Computed values

According to optB88-vdW//rev-vdW-DF2, SiH3Cl adsorbed on Mo(110) (remark: the same calculation in rev-vdW-DF2 missed its lab check; some starts fell apart, so it may be short-lived) has an adsorbate binding energy (negative = attractive) of -2.33 eV and a formation energy w.r.t. SiH₄(g) + HCl(g) + H₂(g) of -3.12 eV.
According to RPBE-D3//r²SCAN+rVV10, SiCl₄ adsorbed at a hydroxylated β-Ga₂O₃(010) surface with 5.8 singly coordinated and 5.8 bridging OH per nm² (coverage 0.73 per nm², intact) (remark: not checked against measurements; at best metastable, as a reacted form is lower in r2SCAN+rVV10; a bond of the surface opens) has an electronic adsorption energy ΔE_ads, exothermic negative of -0.45 eV.
At the RPBE-D3//r²SCAN+rVV10 level, SiH3(NMe2) adsorbed on fluorinated monoclinic HfO2(001), with 7.6 bridging F per nm² (coverage 0.95 per nm², intact) (remark: not checked against measurements; one of several forms of this termination; the surface is metastable, as it has a lower form; at best metastable, as a reacted form is lower in r2SCAN+rVV10) shows an electronic adsorption energy ΔE_ads, exothermic negative of -1.04 eV.
At the HSE06-D3//r²SCAN+rVV10 level, InCl₃ on hydroxyl-covered wurtzite ZnO(0001), bridging OH density 5.6 nm⁻² (coverage 0.92 per nm², intact) (remark: not checked against measurements; the slab has an unscreened polarization field; counts from the monomer, though the vapour can be largely dimers; a bond of the surface opens) shows an electronic adsorption energy ΔE_ads, exothermic negative of -3.85 eV.
At the RPA@PBEsol//r²SCAN+rVV10 level, AlCl₃ adsorbate on a bare silicon (100) substrate, p(2×2) buckled-dimer surface (coverage 0.85 per nm², intact) (remark: not checked against measurements; counts from the monomer, though the vapour can be largely dimers) shows an electronic adsorption energy ΔE_ads, exothermic negative of -1.95 eV.
At the ωB97M-V//r²SCAN+rVV10 level, HfCp(NMe2)3 adsorbed on α-cristobalite SiO2(101) with 2.4 OSiMe3 and 2.4 OH per nm² (coverage 0.61 per nm², intact) (remark: not checked against measurements; distant slab atoms move, so it may depend on the cell's size; one of several forms of this termination) shows an electronic adsorption energy ΔE_ads, exothermic negative of -0.90 eV.
At the RPBE-D3//r²SCAN+rVV10 level, Ru(EtCp)2 adsorbed on hydroxylated α-Al2O3(0001), with 15.3 bridging OH per nm² (coverage 0.73 per nm², intact) (remark: not checked against measurements) shows an electronic adsorption energy ΔE_ads, exothermic negative of -1.07 eV.
According to RPBE-D3//r²SCAN+rVV10, Br2 adsorbed on hydroxylated anatase TiO2(001), with 4.7 terminal OH per nm² (coverage 0.78 per nm², intact) (remark: not checked against measurements; the real surface's reconstruction is left out) has an electronic adsorption energy ΔE_ads, exothermic negative of -0.36 eV.
At the optB88-vdW//rev-vdW-DF2 level, Ru(CH2CHCHCH2)(PhEt) adsorbed on Ru(10-11) (PhEt: ethylbenzene) (remark: the same calculation in rev-vdW-DF2 missed its lab check) shows an adsorbate binding energy (negative = attractive) of -4.84 eV and a reaction energy of formation from solid ruthenium, gaseous CH₄ and gaseous H₂ of 8.19 eV.
According to vdW-DF2, SiH(NMe2)3 adsorbed on bare W(110) (coverage 0.88 per nm², intact) (remark: the same calculation in r2SCAN+rVV10 missed its lab check; at best metastable, as a reacted form is lower in r2SCAN+rVV10) has an electronic adsorption energy ΔE_ads, exothermic negative of -0.47 eV.
At the RPBE//rev-vdW-DF2 level, SiCl₂ adsorbed on the Si-terminated C54-TiSi₂(111) surface precovered with 8.8 Si atoms/nm² (1.36 nm² cell) (remark: the same calculation in rev-vdW-DF2 missed its lab check on clean surfaces) shows an adsorbate binding energy (negative = attractive) of -1.14 eV and a ΔΔE_ads vs. clean surface (positive = weaker binding) of 0.12 eV.
At the r²SCAN+rVV10 level, MoO₂Cl₂ adsorbed on OH-terminated 4H-SiC(0001), with one OH on each top Si atom (coverage 1.02 per nm², intact) (remark: not checked against measurements; an idealized termination) shows an electronic adsorption energy ΔE_ads, exothermic negative of -0.45 eV.